HSE06 run on Ir2AuZn3 in P4/mmm, Mg substituting for Zn (next to 4 Au, 4 Ir and 6 Zn), 1 in 12 finished: DOS within ~0.4 eV of EF = 0.209 states/eV per atom
HLE17 run on rhombohedral Zr3C2 in R-3m, neutral Zr vacancy (6-fold site), 35 atoms/cell finished: DOS within ~0.4 eV of EF = 0.669 states/eV per atom
PBEsol run on TaCuGe2 in P4/nmm, neutral Ge-on-Cu antisite, 32-atom cell finished: DOS within ~0.4 eV of EF = 0.350 states/eV per atom
r2SCAN run on tetragonal YHf5In8 in P4/mbm, widely separated impurity pair finished: DOS within ~0.4 eV of EF = 0.593 states/eV per atom
r²SCAN+D3(BJ)-ATM run on tetragonal Nb3Si2 in P4/mbm finished: DOS within ~0.4 eV of EF = 0.537 states/eV per atom
optB88-vdW run on NbWAlC in P-3m1, neutral C vacancy (next to 6 W), 32-atom cell finished: DOS within ~0.4 eV of EF = 0.371 states/eV per atom
HISS run on tetragonal LaGaAl3 in I4mm, neutral Al vacancy (4-fold site), 45 atoms/cell finished: DOS within ~0.4 eV of EF = 0.385 states/eV per atom
HSE06 run on cubic MgCu4In in F-43m, Al substituting for In, substitution level 1/4 finished: DOS within ~0.4 eV of EF = 0.340 states/eV per atom
HSE03 run on tetragonal Pd5SnGe in P4/mmm finished: DOS within ~0.4 eV of EF = 0.178 states/eV per atom
vdW-DF-cx run on orthorhombic Sr2Ag3Zn in Fmmm, Mg substituting for Zn, substitution level 1/6 finished: DOS within ~0.4 eV of EF = 0.505 states/eV per atom
HSE12 run on Ti8Co7Ir in I4/mmm finished: DOS within ~0.4 eV of EF = 0.322 states/eV per atom, spin polarisation near the Fermi level = 61.06 %, largest local spin magnetic moment μ_spin = 1.852 Bohr magnetons
HISS run on cubic NbV4In in F-43m, neutral antisite vanadium on the In sublattice, 24 atoms/cell finished: DOS within ~0.4 eV of EF = 0.768 states/eV per atom
BEEF-vdW run on hexagonal Ba5Al5P in P-6m2, Y substituting for Ba (9-fold site), substitution level 1/15 finished: DOS within ~0.4 eV of EF = 0.450 states/eV per atom
PBEsol run on hexagonal YAgAl in P-62m finished: DOS within ~0.4 eV of EF = 0.596 states/eV per atom
PBEsol run on monoclinic La2ScPdO6 in C2/m, N substituting for O (4-fold site), substitution level 1/18 finished: DOS within ~0.4 eV of EF = 0.273 states/eV per atom
r2SCAN run on trigonal ordered Ga1.5Al1.5N2P in P3m1, neutral N vacancy (site 3 of 4), 36 atoms/cell finished: DOS within ~0.4 eV of EF = 0.111 states/eV per atom